CaIn2Te4 (space group #97); r2SCAN+rVV10; bulk modulus: 29 GPa
C12H12AlCl2N (space group #4); r2SCAN+rVV10 shifted to the HSE06 gap; onset of direct absorption at 1 per μm: 3.95 eV; computed onset above band gap: 0.02 eV; onset of direct absorption at 10 per μm: 3.95 eV; direct absorption at 589 nm: 0.00 per μm; efficiency of an ideal solar cell 0.5 μm thick by direct absorption: 0.0 %
Pb4O2(SO4)(OH)2 (space group #2); r2SCAN+rVV10 shifted to the HSE06 gap; refractive index at 589 nm (at 14° from c): 2.04; refractive index at 589 nm (nearly perpendicular to the bc plane): 2.11; refractive index at 589 nm (at 4° from b): 2.13
ordered Cs0.5K1.5S (space group #115); r2SCAN+rVV10; volume: 36 Å³ per atom
Sr2Ag3AlGe4 (space group #115); r²SCAN; resistivity times mean free path along worst axis: 101 ×10⁻¹⁶ Ω m²
Y2Ni4PtGe3 (space group P-4m2); r²SCAN; field gradient Vzz (Y): -1.38 ×10²¹ V/m²; field gradient's asymmetry (Y): 0.84
SrMn2P2 (space group #139); r2SCAN shifted to the HSE06 gap; computed onset above band gap: 0.23 eV; onset of direct absorption at 10 per μm: 1.66 eV; direct absorption at 589 nm: 20 per μm; efficiency of an ideal solar cell 0.5 μm thick by direct absorption: 25.6 %
Rb2Te2 (space group #189); r2SCAN+rVV10; bulk modulus: 14 GPa
Sr2Pd3ZnSb4 (space group #115); r²SCAN; states at Fermi level with spin-orbit coupling: 0.32 per eV per atom
TiTa2Sb (space group P42/mmc); r²SCAN; states at the Fermi level: 1.03 per eV per atom
Fe5Ni4 (space group #139); r²SCAN; interband ε2 (0.5 eV): 46; interband ε2 (0.75 eV): 31; interband ε2 (1 eV): 30; interband ε2 (1.25 eV): 30; interband ε2 (1.5 eV): 27; interband ε2 (2 eV): 21
NaMnPaS4 (space group #74); r²SCAN; mean Bader basin volume (Na): 9.8 Å³; mean Bader basin volume (Mn): 11.8 Å³; mean Bader basin volume (Pa): 19.1 Å³; mean Bader basin volume (S): 31.8 Å³
Sc6ZrIn3 (space group #11); r²SCAN; electrons per atom (filled shells, Sc 3d): 1.8; band centre from the Fermi level (filled shells, Sc 3d): -1.15 eV; electrons per atom (filled shells, Zr 4d): 3.2; band centre from the Fermi level (filled shells, Zr 4d): -1.01 eV; electrons per atom (filled shells, In 5s): 1.2; band centre from the Fermi level (filled shells, In 5s): -5.83 eV
AlCrIrO6 (space group #102); r2SCAN+U; nearest neighbours (Al–O): 1.88 Å; nearest neighbours (Cr–O): 1.91 Å; nearest neighbours (Ir–O): 1.91 Å
RaReF6 (space group #166); r²SCAN; volume: 16 Å³ per atom
VPd5Zn4 (space group #123); r²SCAN; magnetic moment: 0.0 μB per atom
Sc3RuIn3Si2 (space group #189); r²SCAN; wavelength (dip in reflectance): 630 nm; reflectance (dip in reflectance): 46 %
C-type erbium disilicate; r²SCAN; distance to the next valence band: 0.07 eV
Ca3Ir2As3 (space group #63); r²SCAN; states at Fermi level with spin-orbit coupling: 0.47 per eV per atom
Na3CeBr6 (space group C2); r2SCAN+U; mean Bader charge (Na): 0.88 e; mean Bader charge (Ce): 1.99 e; mean Bader charge (Br): -0.77 e
KNaAgPS4 (space group #82); r²SCAN; electrons per atom (filled shells, K 3p): 6.0; band centre from the valence band top (filled shells, K 3p): -13.57 eV; electrons per atom (filled shells, Ag 4d): 9.8; band centre from the valence band top (filled shells, Ag 4d): -3.23 eV; electrons per atom (filled shells, P 3p): 2.8; electrons per atom (filled shells, S 3p): 4.8
CrMnFeSi (space group #216); r²SCAN; interband ε2 (3 eV): 36; interband ε2 (5 eV): 8.0
K4AtO5 (space group #79); r²SCAN; volume: 19 Å³ per atom
Ca2ZrTiO6 (space group #14); r²SCAN; elastic constant (C46): 5.6 GPa